Relaxed structures from a DFT study of Bi on Nb's site at the 1/2⟨111⟩ edge dislocation in Nb (Im-3m)

They can include metastable forms and reference structures, such as a clean host or a free molecule. Learned potentials proposed many of the starting structures, and made any amorphous part.

The defect in the dipole's cell (BiNb413), relaxed in PBEsol with the first 233 atoms held:
414
Lattice="32.6508 0 0 0.5205 27.8185 -2.6723 0 0 8.0168" pbc="T T T"
Nb 3.41 17.716 -1.375
Nb 6.192 17.789 -1.361
Nb 11.954 26.943 -1.353
Nb 9.033 27.004 -1.351
Nb 8.995 17.804 -1.336
Nb 3.279 22.367 -1.34
Nb 6.155 22.422 -1.344
Nb 9.017 22.437 -1.348
Nb 32.827 26.71 -1.335
Nb 3.171 26.859 -1.346
Nb 6.121 26.969 -1.348
Nb 3.302 5.685 -0.053
Nb 6.39 5.885 -0.086
Nb 30.233 0.993 -0.014
Nb 0.581 1.146 -0.026
Nb 15.481 1.141 0.003
Nb 3.584 1.307 -0.032
Nb 12.477 1.31 0.004
Nb 6.557 1.438 -0.029
Nb 9.505 1.443 -0.002
Nb 21.5 5.403 -0.008
Nb 24.36 5.384 -0.013
Nb 27.224 5.407 -0.016
Nb 18.624 5.462 0.002
Nb 30.104 5.469 -0.021
Nb 0.351 5.561 -0.037
Nb 15.724 5.557 0.021
Nb 12.765 5.692 0.037
Nb 29.946 10.129 0.016
Nb 32.67 10.267 0.012
Nb 2.693 10.448 0
Nb 13.425 10.468 -0.014
Nb 5.356 10.669 -0.003
Nb 10.761 10.688 -0.009
Nb 8.059 10.792 -0.005
Nb 2.559 15.285 -0.034
Nb 5.293 15.411 -0.029
Nb 10.831 15.423 0.014
Nb 8.061 15.461 -0.008
Nb 2.405 20.04 -0.023
Nb 5.227 20.105 -0.019
Nb 8.063 20.132 -0.009
Nb 10.899 20.116 -0.001
Nb 2.25 24.59 0.007
Nb 5.172 24.683 -0.001
Nb 8.065 24.728 -0.011
Nb 10.952 24.707 -0.021
Nb 9.659 5.895 0.06
Nb 4.67 8.166 1.25
Nb 7.227 8.385 1.241
Nb 20.5 3.145 1.339
Nb 23.394 3.094 1.328
Nb 26.281 3.11 1.319
Nb 17.57 3.249 1.349
Nb 29.187 3.184 1.31
Nb 32.135 3.3 1.299
Nb 2.482 3.455 1.286
Nb 5.515 3.633 1.29
Nb 8.533 3.694 1.328
Nb 20.587 7.726 1.312
Nb 23.418 7.691 1.316
Nb 26.255 7.699 1.328
Nb 29.085 7.746 1.334
Nb 17.778 7.8 1.318
Nb 31.895 7.833 1.331
Nb 15.009 7.916 1.344
Nb 2.006 7.959 1.305
Nb 1.711 12.812 1.332
Nb 4.395 12.996 1.317
Nb 12.624 12.958 1.338
Nb 7.131 13.103 1.322
Nb 9.905 13.091 1.343
Nb 1.579 17.634 1.296
Nb 4.333 17.747 1.3
Nb 7.125 17.8 1.319
Nb 9.928 17.796 1.343
Nb 1.353 22.313 1.34
Nb 4.239 22.39 1.33
Nb 7.11 22.431 1.327
Nb 9.97 22.432 1.323
Nb 1.178 26.762 1.334
Nb 4.16 26.903 1.324
Nb 12.938 26.906 1.319
Nb 7.095 26.991 1.324
Nb 10.002 26.994 1.32
Nb 14.587 3.4 1.363
Nb 11.556 3.588 1.361
Nb 12.324 8.103 1.392
Nb 9.76 8.363 1.449
Nb 1.583 1.199 2.643
Nb 4.579 1.356 2.639
Nb 7.54 1.46 2.65
Nb 31.067 5.497 2.647
Nb 1.327 5.598 2.631
Nb 4.307 5.744 2.611
Nb 7.445 5.911 2.619
Nb 0.761 15.171 2.644
Nb 3.465 15.334 2.638
Nb 6.213 15.436 2.649
Nb 3.344 20.066 2.65
Nb 11.918 24.685 2.648
Nb 31.23 1.042 2.654
Nb 13.477 1.254 2.675
Nb 10.491 1.409 2.674
Nb 19.585 5.438 2.669
Nb 22.454 5.392 2.662
Nb 25.314 5.388 2.658
Nb 28.182 5.424 2.655
Nb 16.697 5.521 2.687
Nb 13.761 5.641 2.702
Nb 10.708 5.841 2.738
Nb 30.86 10.171 2.688
Nb 0.913 10.322 2.68
Nb 14.311 10.4 2.653
Nb 3.578 10.52 2.668
Nb 11.655 10.622 2.663
Nb 6.257 10.727 2.669
Nb 8.96 10.781 2.669
Nb 11.748 15.392 2.689
Nb 8.987 15.458 2.673
Nb 6.172 20.118 2.656
Nb 9.008 20.131 2.667
Nb 32.925 24.504 2.688
Nb 3.228 24.626 2.676
Nb 6.139 24.705 2.668
Nb 9.026 24.729 2.659
Nb 5.519 8.267 3.889
Nb 21.468 3.121 4.008
Nb 24.356 3.092 3.997
Nb 27.246 3.13 3.988
Nb 18.552 3.208 4.018
Nb 30.165 3.218 3.98
Nb 0.478 3.348 3.967
Nb 15.587 3.345 4.031
Nb 3.492 3.516 3.958
Nb 12.568 3.525 4.036
Nb 6.523 3.672 3.973
Nb 9.539 3.677 4.014
Nb 21.529 7.71 3.985
Nb 24.364 7.689 3.992
Nb 27.2 7.711 4.003
Nb 18.711 7.77 3.987
Nb 30.025 7.771 4.008
Nb 0.172 7.871 3.996
Nb 15.926 7.873 4.006
Nb 2.905 8.016 3.965
Nb 13.208 8.029 4.043
Nb 8.07 8.384 3.988
Nb 32.579 12.689 4.011
Nb 2.602 12.876 4
Nb 5.299 13.046 3.986
Nb 8.057 13.111 4.001
Nb 10.819 13.059 4.019
Nb 2.492 17.678 3.969
Nb 5.261 17.772 3.977
Nb 8.06 17.805 4
Nb 10.86 17.782 4.021
Nb 2.317 22.342 4.008
Nb 5.198 22.408 4.001
Nb 8.063 22.436 3.999
Nb 10.923 22.423 3.994
Nb 31.825 26.657 4.012
Nb 2.176 26.812 4.002
Nb 5.144 26.94 3.997
Nb 13.928 26.86 3.991
Nb 8.065 27.003 3.995
Nb 10.976 26.972 3.992
Nb 10.613 8.295 4.126
Nb 29.24 0.946 5.333
Nb 32.231 1.093 5.322
Nb 14.479 1.197 5.348
Nb 2.585 1.254 5.315
Nb 5.571 1.402 5.312
Nb 11.483 1.362 5.349
Nb 8.523 1.462 5.334
Nb 20.543 5.418 5.339
Nb 23.407 5.386 5.333
Nb 26.268 5.395 5.329
Nb 29.142 5.445 5.326
Nb 32.032 5.528 5.313
Nb 2.31 5.639 5.299
Nb 5.342 5.82 5.266
Nb 15.199 10.337 5.321
Nb 1.804 10.383 5.349
Nb 12.541 10.544 5.335
Nb 4.464 10.599 5.34
Nb 9.86 10.743 5.339
Nb 7.158 10.771 5.339
Nb 1.658 15.23 5.313
Nb 4.376 15.377 5.312
Nb 7.136 15.454 5.328
Nb 1.47 20.009 5.324
Nb 4.285 20.088 5.324
Nb 7.117 20.128 5.332
Nb 9.954 20.126 5.343
Nb 4.203 24.656 5.346
Nb 7.102 24.72 5.337
Nb 9.988 24.722 5.328
Nb 17.661 5.49 5.352
Nb 14.746 5.596 5.37
Nb 11.752 5.76 5.393
Nb 8.58 5.912 5.356
Nb 31.768 10.217 5.36
Nb 9.91 15.445 5.353
Nb 1.266 24.55 5.356
Nb 31.147 3.257 6.648
Nb 1.477 3.4 6.634
Nb 4.504 3.579 6.631
Nb 3.794 8.084 6.621
Nb 6.368 8.347 6.551
Nb 22.432 3.104 6.676
Nb 25.318 3.097 6.667
Nb 19.529 3.174 6.687
Nb 28.215 3.155 6.657
Nb 16.581 3.294 6.699
Nb 13.58 3.459 6.709
Nb 10.547 3.64 6.699
Nb 7.53 3.692 6.659
Nb 19.647 7.746 6.658
Nb 22.473 7.699 6.658
Nb 25.31 7.691 6.669
Nb 28.143 7.726 6.677
Nb 16.848 7.834 6.669
Nb 30.961 7.8 6.679
Nb 1.093 7.912 6.66
Nb 14.101 7.968 6.701
Nb 8.903 8.386 6.742
Nb 0.82 12.751 6.68
Nb 3.497 12.938 6.667
Nb 11.725 13.014 6.689
Nb 6.211 13.083 6.66
Nb 8.982 13.107 6.681
Nb 11.458 8.194 6.768
Nb 22.566 17.076 -1.362
Nb 27.973 17.215 -1.35
Nb 19.882 17.276 -1.355
Nb 30.639 17.414 -1.364
Nb 0.674 17.583 -1.375
Nb 20.682 22.049 -1.418
Nb 17.656 22.244 -1.38
Nb 11.875 22.416 -1.351
Nb 14.741 22.357 -1.359
Nb 20.932 26.458 -1.364
Nb 17.937 26.644 -1.365
Nb 14.93 26.813 -1.356
Nb 25.266 17.078 -1.34
Nb 17.209 17.485 -1.335
Nb 14.523 17.647 -1.318
Nb 11.779 17.759 -1.318
Nb 23.923 21.917 -1.348
Nb 27.143 22.014 -1.302
Nb 30.14 22.172 -1.323
Nb 33.046 22.281 -1.33
Nb 23.89 26.361 -1.333
Nb 26.843 26.421 -1.317
Nb 29.829 26.561 -1.325
Nb 21.753 19.515 -0.238
Nb 19.173 19.793 -0.076
Nb 24.348 0.82 -0.001
Nb 21.438 0.857 -0.003
Nb 27.27 0.877 -0.006
Nb 18.486 0.976 -0.003
Nb 21.576 10.042 -0.038
Nb 24.376 10.016 -0.018
Nb 27.174 10.041 0.005
Nb 18.808 10.132 -0.044
Nb 16.091 10.274 -0.033
Nb 24.399 14.678 -0.036
Nb 21.623 14.774 -0.03
Nb 27.137 14.773 0
Nb 18.912 14.92 -0.025
Nb 29.837 14.925 -0.013
Nb 16.241 15.12 -0.004
Nb 32.516 15.112 -0.024
Nb 13.556 15.296 0.014
Nb 29.55 19.786 0.001
Nb 32.267 19.93 -0.015
Nb 16.467 19.959 -0.026
Nb 13.699 20.064 0.003
Nb 22.871 24.138 -0.019
Nb 25.924 24.153 0.018
Nb 19.845 24.3 -0.049
Nb 28.95 24.308 0.025
Nb 16.828 24.498 -0.045
Nb 31.944 24.465 0.018
Nb 13.864 24.634 -0.031
Nb 24.346 19.44 0.083
Nb 26.912 19.567 0.083
Nb 21.691 21.978 1.23
Nb 20.695 12.436 1.29
Nb 23.455 12.362 1.312
Nb 26.228 12.379 1.337
Nb 28.975 12.472 1.344
Nb 17.974 12.576 1.297
Nb 31.682 12.63 1.342
Nb 15.296 12.76 1.313
Nb 23.478 16.989 1.293
Nb 26.182 17.113 1.328
Nb 20.75 17.205 1.312
Nb 28.866 17.273 1.311
Nb 18.103 17.414 1.325
Nb 31.528 17.474 1.303
Nb 15.422 17.592 1.344
Nb 25.127 21.955 1.333
Nb 18.641 22.2 1.277
Nb 31.108 22.213 1.346
Nb 15.71 22.332 1.301
Nb 12.829 22.398 1.32
Nb 21.923 26.409 1.317
Nb 18.942 26.578 1.307
Nb 30.832 26.613 1.345
Nb 15.931 26.758 1.314
Nb 12.7 17.731 1.357
Nb 28.173 22.08 1.358
Nb 24.867 26.363 1.355
Nb 27.835 26.466 1.354
Nb 22.508 10.03 2.639
Nb 19.725 10.095 2.628
Nb 16.989 10.224 2.634
Nb 22.541 14.736 2.639
Nb 19.813 14.876 2.639
Bi 22.609 19.459 2.551
Nb 19.889 19.72 2.567
Nb 17.307 19.913 2.649
Nb 20.868 24.219 2.617
Nb 17.825 24.438 2.626
Nb 14.842 24.597 2.638
Nb 22.41 0.83 2.669
Nb 25.317 0.828 2.669
Nb 19.476 0.928 2.669
Nb 28.251 0.91 2.665
Nb 16.488 1.085 2.674
Nb 25.309 10.017 2.663
Nb 28.101 10.067 2.683
Nb 25.308 14.727 2.663
Nb 28.04 14.812 2.668
Nb 30.729 14.986 2.653
Nb 17.131 15.052 2.661
Nb 14.455 15.24 2.683
Nb 27.849 19.639 2.722
Nb 30.443 19.837 2.671
Nb 0.552 19.97 2.653
Nb 14.632 20.033 2.672
Nb 11.828 20.105 2.676
Nb 23.897 24.118 2.672
Nb 26.93 24.2 2.697
Nb 29.948 24.364 2.699
Nb 25.332 19.464 2.791
Nb 19.625 22.131 3.942
Nb 21.613 12.404 3.961
Nb 24.381 12.363 3.99
Nb 27.147 12.403 4.011
Nb 18.875 12.522 3.961
Nb 29.882 12.518 4.018
Nb 16.187 12.697 3.98
Nb 13.515 12.891 4.001
Nb 24.401 17.05 4.006
Nb 21.647 17.101 4.023
Nb 27.081 17.15 3.998
Nb 18.971 17.349 4.001
Nb 29.752 17.342 3.988
Nb 16.312 17.534 4.021
Nb 32.425 17.531 3.97
Nb 13.616 17.692 4.03
Nb 22.848 21.986 3.999
Nb 29.144 22.131 4.035
Nb 32.08 22.243 4.017
Nb 16.667 22.294 3.98
Nb 13.788 22.382 3.99
Nb 22.906 26.385 3.994
Nb 25.853 26.391 4.028
Nb 19.94 26.516 3.977
Nb 28.828 26.51 4.022
Nb 16.935 26.701 3.983
Nb 26.089 21.953 4.057
Nb 20.93 19.625 5.165
Nb 23.378 0.819 5.343
Nb 26.29 0.848 5.339
Nb 20.459 0.886 5.341
Nb 17.49 1.025 5.343
Nb 23.441 10.018 5.318
Nb 26.242 10.026 5.343
Nb 20.648 10.068 5.302
Nb 17.894 10.174 5.302
Nb 23.46 14.732 5.316
Nb 26.228 14.739 5.342
Nb 20.704 14.783 5.325
Nb 28.941 14.867 5.337
Nb 18.019 14.993 5.326
Nb 31.622 15.047 5.323
Nb 15.347 15.179 5.349
Nb 23.55 19.455 5.339
Nb 18.284 19.856 5.312
Nb 31.358 19.885 5.334
Nb 24.903 24.131 5.347
Nb 21.877 24.199 5.317
Nb 18.837 24.368 5.296
Nb 15.832 24.549 5.306
Nb 12.885 24.665 5.317
Nb 29.026 10.093 5.358
Nb 12.65 15.348 5.36
Nb 28.672 19.718 5.387
Nb 15.548 20.003 5.351
Nb 12.769 20.087 5.35
Nb 27.937 24.249 5.372
Nb 30.948 24.412 5.367
Nb 26.09 19.492 5.459
Nb 22.531 12.378 6.643
Nb 19.784 12.475 6.633
Nb 17.078 12.638 6.646
Nb 25.303 12.366 6.671
Nb 28.062 12.435 6.686
Nb 30.784 12.572 6.689
Nb 14.405 12.825 6.665

The defect in the dipole's cell (BiNb413), relaxed in PBEsol with the first 233 atoms held:
414
Lattice="32.6508 0 0 0.5205 27.8185 -2.6723 0 0 8.0168" pbc="T T T"
Nb 3.41 17.716 -1.375
Nb 6.192 17.789 -1.361
Nb 11.879 22.409 -1.353
Nb 14.924 26.809 -1.356
Nb 11.954 26.943 -1.353
Nb 9.033 27.004 -1.351
Nb 8.995 17.804 -1.336
Nb 11.789 17.762 -1.32
Nb 3.279 22.367 -1.34
Nb 6.155 22.422 -1.344
Nb 9.017 22.437 -1.348
Nb 32.827 26.71 -1.335
Nb 3.171 26.859 -1.346
Nb 6.121 26.969 -1.348
Nb 3.302 5.685 -0.053
Nb 6.39 5.885 -0.086
Nb 30.233 0.993 -0.014
Nb 0.581 1.146 -0.026
Nb 15.481 1.141 0.003
Nb 3.584 1.307 -0.032
Nb 12.477 1.31 0.004
Nb 6.557 1.438 -0.029
Nb 9.505 1.443 -0.002
Nb 21.5 5.403 -0.008
Nb 24.36 5.384 -0.013
Nb 27.224 5.407 -0.016
Nb 18.624 5.462 0.002
Nb 30.104 5.469 -0.021
Nb 0.351 5.561 -0.037
Nb 15.724 5.557 0.021
Nb 12.765 5.692 0.037
Nb 16.091 10.279 -0.03
Nb 32.67 10.267 0.012
Nb 2.693 10.448 0
Nb 13.425 10.468 -0.014
Nb 5.356 10.669 -0.003
Nb 10.761 10.688 -0.009
Nb 8.059 10.792 -0.005
Nb 2.559 15.285 -0.034
Nb 5.293 15.411 -0.029
Nb 10.831 15.423 0.014
Nb 8.061 15.461 -0.008
Nb 2.405 20.04 -0.023
Nb 5.227 20.105 -0.019
Nb 8.063 20.132 -0.009
Nb 10.899 20.116 -0.001
Nb 2.25 24.59 0.007
Nb 5.172 24.683 -0.001
Nb 8.065 24.728 -0.011
Nb 10.952 24.707 -0.021
Nb 9.659 5.895 0.06
Nb 4.67 8.166 1.25
Nb 7.227 8.385 1.241
Nb 20.5 3.145 1.339
Nb 23.394 3.094 1.328
Nb 26.281 3.11 1.319
Nb 17.57 3.249 1.349
Nb 29.187 3.184 1.31
Nb 32.135 3.3 1.299
Nb 2.482 3.455 1.286
Nb 5.515 3.633 1.29
Nb 8.533 3.694 1.328
Nb 20.587 7.726 1.312
Nb 23.418 7.691 1.316
Nb 26.255 7.699 1.328
Nb 29.085 7.746 1.334
Nb 17.778 7.8 1.318
Nb 31.895 7.833 1.331
Nb 15.009 7.916 1.344
Nb 2.006 7.959 1.305
Nb 1.711 12.812 1.332
Nb 4.395 12.996 1.317
Nb 12.624 12.958 1.338
Nb 7.131 13.103 1.322
Nb 9.905 13.091 1.343
Nb 4.333 17.747 1.3
Nb 7.125 17.8 1.319
Nb 9.928 17.796 1.343
Nb 4.239 22.39 1.33
Nb 7.11 22.431 1.327
Nb 9.97 22.432 1.323
Nb 1.178 26.762 1.334
Nb 4.16 26.903 1.324
Nb 12.938 26.906 1.319
Nb 7.095 26.991 1.324
Nb 10.002 26.994 1.32
Nb 14.587 3.4 1.363
Nb 11.556 3.588 1.361
Nb 12.324 8.103 1.392
Nb 9.76 8.363 1.449
Nb 1.583 1.199 2.643
Nb 4.579 1.356 2.639
Nb 7.54 1.46 2.65
Nb 31.067 5.497 2.647
Nb 1.327 5.598 2.631
Nb 4.307 5.744 2.611
Nb 7.445 5.911 2.619
Nb 3.465 15.334 2.638
Nb 6.213 15.436 2.649
Nb 3.344 20.066 2.65
Nb 11.918 24.685 2.648
Nb 31.23 1.042 2.654
Nb 16.484 1.085 2.673
Nb 13.477 1.254 2.675
Nb 10.491 1.409 2.674
Nb 19.585 5.438 2.669
Nb 22.454 5.392 2.662
Nb 25.314 5.388 2.658
Nb 28.182 5.424 2.655
Nb 16.697 5.521 2.687
Nb 13.761 5.641 2.702
Nb 10.708 5.841 2.738
Nb 30.86 10.171 2.688
Nb 0.913 10.322 2.68
Nb 14.311 10.4 2.653
Nb 3.578 10.52 2.668
Nb 11.655 10.622 2.663
Nb 6.257 10.727 2.669
Nb 8.96 10.781 2.669
Nb 11.748 15.392 2.689
Nb 8.987 15.458 2.673
Nb 6.172 20.118 2.656
Nb 9.008 20.131 2.667
Nb 11.842 20.102 2.672
Nb 3.228 24.626 2.676
Nb 6.139 24.705 2.668
Nb 9.026 24.729 2.659
Nb 5.519 8.267 3.889
Nb 21.468 3.121 4.008
Nb 24.356 3.092 3.997
Nb 27.246 3.13 3.988
Nb 18.552 3.208 4.018
Nb 30.165 3.218 3.98
Nb 0.478 3.348 3.967
Nb 15.587 3.345 4.031
Nb 3.492 3.516 3.958
Nb 12.568 3.525 4.036
Nb 6.523 3.672 3.973
Nb 9.539 3.677 4.014
Nb 21.529 7.71 3.985
Nb 24.364 7.689 3.992
Nb 27.2 7.711 4.003
Nb 18.711 7.77 3.987
Nb 30.025 7.771 4.008
Nb 0.172 7.871 3.996
Nb 15.926 7.873 4.006
Nb 2.905 8.016 3.965
Nb 13.208 8.029 4.043
Nb 8.07 8.384 3.988
Nb 2.602 12.876 4
Nb 13.518 12.897 4.004
Nb 5.299 13.046 3.986
Nb 8.057 13.111 4.001
Nb 10.819 13.059 4.019
Nb 2.492 17.678 3.969
Nb 5.261 17.772 3.977
Nb 8.06 17.805 4
Nb 10.86 17.782 4.021
Nb 2.317 22.342 4.008
Nb 5.198 22.408 4.001
Nb 8.063 22.436 3.999
Nb 10.923 22.423 3.994
Nb 2.176 26.812 4.002
Nb 5.144 26.94 3.997
Nb 13.928 26.86 3.991
Nb 8.065 27.003 3.995
Nb 10.976 26.972 3.992
Nb 10.613 8.295 4.126
Nb 32.231 1.093 5.322
Nb 14.479 1.197 5.348
Nb 2.585 1.254 5.315
Nb 5.571 1.402 5.312
Nb 11.483 1.362 5.349
Nb 8.523 1.462 5.334
Nb 20.543 5.418 5.339
Nb 23.407 5.386 5.333
Nb 26.268 5.395 5.329
Nb 29.142 5.445 5.326
Nb 32.032 5.528 5.313
Nb 2.31 5.639 5.299
Nb 5.342 5.82 5.266
Nb 15.199 10.337 5.321
Nb 1.804 10.383 5.349
Nb 12.541 10.544 5.335
Nb 4.464 10.599 5.34
Nb 9.86 10.743 5.339
Nb 7.158 10.771 5.339
Nb 1.658 15.23 5.313
Nb 4.376 15.377 5.312
Nb 7.136 15.454 5.328
Nb 4.285 20.088 5.324
Nb 7.117 20.128 5.332
Nb 9.954 20.126 5.343
Nb 4.203 24.656 5.346
Nb 7.102 24.72 5.337
Nb 9.988 24.722 5.328
Nb 12.888 24.658 5.317
Nb 17.661 5.49 5.352
Nb 14.746 5.596 5.37
Nb 11.752 5.76 5.393
Nb 8.58 5.912 5.356
Nb 31.768 10.217 5.36
Nb 9.91 15.445 5.353
Nb 12.66 15.353 5.362
Nb 1.266 24.55 5.356
Nb 31.147 3.257 6.648
Nb 1.477 3.4 6.634
Nb 4.504 3.579 6.631
Nb 3.794 8.084 6.621
Nb 6.368 8.347 6.551
Nb 22.432 3.104 6.676
Nb 25.318 3.097 6.667
Nb 19.529 3.174 6.687
Nb 28.215 3.155 6.657
Nb 16.581 3.294 6.699
Nb 13.58 3.459 6.709
Nb 10.547 3.64 6.699
Nb 7.53 3.692 6.659
Nb 19.647 7.746 6.658
Nb 22.473 7.699 6.658
Nb 25.31 7.691 6.669
Nb 28.143 7.726 6.677
Nb 16.848 7.834 6.669
Nb 30.961 7.8 6.679
Nb 1.093 7.912 6.66
Nb 14.101 7.968 6.701
Nb 8.903 8.386 6.742
Nb 0.82 12.751 6.68
Nb 3.497 12.938 6.667
Nb 11.725 13.014 6.689
Nb 6.211 13.083 6.66
Nb 8.982 13.107 6.681
Nb 11.458 8.194 6.768
Nb 30.643 17.405 -1.362
Nb 0.675 17.582 -1.378
Nb 20.615 22.075 -1.402
Nb 17.636 22.254 -1.365
Nb 14.748 22.354 -1.358
Nb 20.934 26.463 -1.369
Nb 17.934 26.645 -1.363
Nb 22.552 17.04 -1.32
Nb 25.304 17.063 -1.342
Nb 27.974 17.213 -1.35
Nb 19.865 17.282 -1.345
Nb 17.212 17.478 -1.325
Nb 14.532 17.651 -1.317
Nb 23.919 21.954 -1.31
Nb 27.13 22.013 -1.293
Nb 30.134 22.179 -1.317
Nb 33.049 22.279 -1.334
Nb 23.891 26.362 -1.343
Nb 26.839 26.42 -1.315
Nb 29.826 26.561 -1.325
Nb 21.793 19.542 -0.187
Nb 24.348 0.815 -0.004
Nb 21.439 0.853 -0.005
Nb 27.267 0.874 -0.007
Nb 18.486 0.975 -0.005
Nb 21.575 10.045 -0.039
Nb 24.374 10.013 -0.018
Nb 27.173 10.041 0.005
Nb 18.805 10.132 -0.044
Nb 29.946 10.129 0.016
Nb 21.611 14.733 -0.016
Nb 24.383 14.719 -0.021
Nb 27.14 14.77 -0.002
Nb 18.915 14.933 -0.022
Nb 29.837 14.926 -0.013
Nb 16.243 15.121 0
Nb 32.515 15.108 -0.026
Nb 13.558 15.301 0.014
Nb 19.191 19.8 -0.041
Nb 29.562 19.784 0.023
Nb 32.277 19.928 -0.02
Nb 16.474 19.964 0.003
Nb 13.707 20.062 0.005
Nb 25.91 24.146 0.016
Nb 22.888 24.156 -0.02
Nb 19.838 24.306 -0.047
Nb 28.944 24.308 0.027
Nb 16.819 24.5 -0.042
Nb 31.945 24.464 0.017
Nb 13.859 24.632 -0.03
Nb 24.389 19.442 0.071
Nb 26.94 19.565 0.094
Nb 21.706 21.981 1.245
Nb 20.694 12.434 1.29
Nb 23.453 12.361 1.308
Nb 26.226 12.378 1.335
Nb 28.975 12.475 1.344
Nb 17.974 12.582 1.298
Nb 31.683 12.629 1.342
Nb 15.296 12.764 1.315
Nb 23.47 17.038 1.316
Nb 26.172 17.111 1.324
Nb 20.778 17.211 1.32
Nb 28.864 17.285 1.316
Nb 18.107 17.428 1.335
Nb 31.532 17.474 1.302
Nb 1.582 17.63 1.295
Nb 18.633 22.2 1.293
Nb 31.122 22.215 1.343
Nb 1.361 22.314 1.336
Nb 15.703 22.324 1.31
Nb 12.832 22.396 1.319
Nb 21.923 26.411 1.309
Nb 24.874 26.357 1.347
Nb 18.937 26.587 1.306
Nb 30.83 26.614 1.345
Nb 15.927 26.759 1.314
Nb 15.433 17.601 1.351
Nb 12.704 17.73 1.355
Nb 25.02 21.91 1.375
Nb 28.163 22.078 1.359
Nb 27.833 26.463 1.356
Nb 22.63 19.459 2.467
Nb 22.506 10.026 2.64
Nb 19.724 10.096 2.628
Nb 16.988 10.223 2.635
Nb 22.537 14.74 2.647
Nb 25.32 14.679 2.643
Nb 19.81 14.864 2.644
Nb 0.76 15.172 2.645
Nb 20.072 19.73 2.586
Nb 17.386 19.916 2.64
Nb 0.545 19.969 2.649
Nb 20.851 24.239 2.624
Nb 17.821 24.446 2.625
Nb 14.842 24.595 2.639
Nb 22.412 0.832 2.668
Nb 25.318 0.828 2.669
Nb 19.477 0.929 2.667
Nb 28.251 0.911 2.666
Nb 25.309 10.019 2.663
Nb 28.103 10.063 2.683
Nb 28.043 14.817 2.669
Nb 30.731 14.985 2.653
Nb 17.136 15.061 2.664
Nb 14.458 15.244 2.683
Nb 27.779 19.651 2.72
Nb 30.455 19.844 2.657
Nb 14.634 20.034 2.675
Nb 23.873 24.122 2.661
Nb 26.928 24.187 2.697
Nb 29.955 24.365 2.696
Nb 32.937 24.513 2.685
Nb 25.211 19.445 2.8
Nb 22.725 21.943 3.908
Nb 19.627 22.151 3.948
Nb 21.609 12.404 3.966
Nb 24.378 12.355 3.994
Nb 27.149 12.4 4.015
Nb 18.874 12.525 3.967
Nb 29.882 12.518 4.017
Nb 16.187 12.7 3.981
Nb 32.577 12.69 4.012
Nb 24.387 16.981 3.965
Nb 21.647 17.142 3.987
Nb 27.092 17.158 3.992
Nb 29.757 17.34 3.977
Nb 18.998 17.352 3.996
Nb 16.327 17.542 4.013
Nb 32.425 17.529 3.97
Nb 13.621 17.695 4.029
Nb 26.155 21.974 4.036
Nb 29.175 22.135 4.02
Nb 16.679 22.294 3.97
Nb 32.085 22.252 4.012
Nb 13.789 22.374 3.989
Nb 22.907 26.376 3.993
Nb 25.85 26.377 4.031
Nb 19.94 26.525 3.977
Nb 28.829 26.511 4.024
Nb 16.931 26.703 3.984
Nb 31.833 26.666 4.014
Nb 20.774 19.643 5.219
Nb 23.38 0.816 5.34
Nb 26.29 0.845 5.34
Nb 20.46 0.889 5.34
Nb 17.487 1.031 5.343
Nb 29.239 0.952 5.336
Nb 23.44 10.019 5.319
Nb 26.243 10.025 5.344
Nb 20.647 10.065 5.302
Nb 17.894 10.178 5.303
Nb 23.46 14.711 5.32
Nb 26.225 14.743 5.341
Nb 20.714 14.822 5.31
Nb 28.94 14.864 5.336
Nb 18.026 14.991 5.329
Nb 31.622 15.046 5.321
Bi 23.492 19.417 5.278
Nb 18.22 19.862 5.314
Nb 31.356 19.885 5.331
Nb 1.484 20.005 5.321
Nb 15.563 19.997 5.342
Nb 12.767 20.085 5.347
Nb 21.871 24.168 5.297
Nb 18.823 24.381 5.298
Nb 15.826 24.553 5.307
Nb 29.026 10.095 5.359
Nb 15.354 15.183 5.351
Nb 28.734 19.717 5.37
Nb 24.898 24.113 5.357
Nb 27.938 24.247 5.371
Nb 30.952 24.42 5.367
Nb 26.212 19.5 5.467
Nb 22.532 12.377 6.64
Nb 19.779 12.475 6.633
Nb 17.08 12.638 6.649
Nb 25.305 12.366 6.672
Nb 28.064 12.434 6.688
Nb 30.785 12.571 6.689
Nb 14.406 12.827 6.666
